tetragonal (P42/nmc) Hf0.5Zr0.5O2 with N on 3.12% of the anion sites and compensating vacancies on 1.56% of the O sites (clamped to the polar phase's (001) plane at -2% biaxial strain, in its own lowest orientation, one quasi-random Hf16Zr16O61N2 cell) was studied in DFT (PBEsol) (remark: the same calculation in r2SCAN+rVV10 missed its lab check; the tetragonal cell is distorted, and is tetragonal only on average), where its one third of the trace of the static dielectric tensor at fixed strain equals 35.3, its static permittivity normal to the film at fixed strain, with its fourfold axis in the film's plane equals 48.5, its minimum principal value of the static relative permittivity tensor at fixed strain equals 21.2, its intermediate principal static dielectric constant at constant strain equals 36.1 and its highest principal static k value at fixed strain equals 48.6.
A Ga atom (bonded to 4 N at 1.89 to 1.92 Å; 1.9 Å from the defect's centre; 1.5 Å into the GaN from the interface at the N face (000-1) of GaN) at an N dangling bond (backed by three Ga) (charge 0; spin moment 1 μB; 1.1 Å into the GaN from the interface at the N face (000-1) of GaN) in a stack of SiO2/GaN (polar faces) was studied in r²SCAN ΔSCF on HSE06 geometries (remark: atoms' shifts narrowly missed their lab check; one small model of the interface; the mean of any spin-split line), where its Ga 2p binding energy shift with respect to the same atom without the defect equals -0.11 eV.
Within DFT (r2SCAN), an extra He atom in amorphous Ti35Al15N50 (in one cell, at the most stable site, with nearby atoms N 2.35, N 2.42, Al 2.46, Ti 2.48, N 2.50, N 2.50, N 2.56, N 2.59, Ti 2.59, Al 2.61, N 2.64, Ti 2.67, Ti 3.02, Ti 3.08 Å away) (remark: a learned potential made the glass) is found to have an AIM charge of He of -0.07 e, an approximate partial atomic volume of helium of 3.1 Å^3, a change in supercell magnetic moment upon He insertion of -0.05 Bohr magnetons and a maximum host-atom displacement d_max (found for nitrogen) of 0.13 Å.
Within hybrid DFT (HSE06), near-interfacial V_O in an amorphous La2O3/HfO2 bilayer, both layers amorphous (1.2 Å from interface 1 in a-La2O3, coordinated by 1 Hf and 3 La) (remark: one site in one model; the glass itself may hold the carrier; this method missed its lab check) is found to have a vertical defect level above the valence band edge of amorphous La2O3, charge state 0 to -1 of 4.93 eV, an ionic relaxation energy in charge state -1 after a vertical transition from charge state 0 of 0.60 eV, a vertical defect level above the valence band edge of amorphous La2O3, charge state -1 to 0 of 3.58 eV, an ionic relaxation energy in charge state 0 after a vertical transition from charge state -1 of 0.75 eV and a ΔQ (0/-1) of 4.6 amu^½ Å.
The Au(Al) defect in aluminium nitride (AlN) (charge 0, spin 1, about C1 symmetry, nucleus: N with 3 Al at 1.86 to 1.89 Å and 1 Au at 2.18 Å, 2.18 Å from the atom with the most spin) was studied in hybrid DFT (HSE06), where its isotropic hyperfine parameter A_iso of ¹⁴N equals 11.4 MHz, its axial part b of the ¹⁴N hyperfine interaction (A∥ = a_iso + 2b) equals 9.85 MHz, its e²Qq/h (¹⁴N) equals 4.20 MHz, its η equals 0.11, its Voronoi spin population of the atom equals 0.408 electrons and its s-orbital spin population in the atom's PAW sphere equals 0.013 electrons.
interstitial Zn near the interface of a-SiO2 on a-InGaZnO4 (interface model 2) (6.6 Å into the amorphous InGaZnO4 from interface 2, bonded to 4 O at charge +2, Fermi level at the VBM of amorphous InGaZnO4, against hcp Zn) was studied in HISS (remark: one site in one model; includes a wider rearrangement of the stack; the defect moves or rebonds away from this site; not converged with the cell's size; a hybrid's energy for a metal is a doubtful reference; not checked against measurements), where its ΔE_f, charge state +2 equals -6.68 eV.
The band of the O-H stretch of hydrogen-bonded OH bonded to three Mg (the lower in wavenumber of 2 such; one mode per cell) at the reacting site after the step O-H* + Hf(NMe2)4 → O-Hf(NMe2)3* + HNMe2 on MgO(111) bearing 13.1 bridging OH per nm² (cell area 0.9 nm²) was studied in DFT (PBEsol) (remark: not checked against measurements; the product may have lower forms), where its integrated IR absorption intensity per cell, polarised along the surface normal equals 200 km/mol.
Within optB88-vdW//rev-vdW-DF2, the reaction NH3* + O* → NH2* + OH* on Si-terminated Mo5Si3(110) (remark: not checked against measurements) is found to have a ΔE_rxn (species adsorbed separately) of -0.15 eV.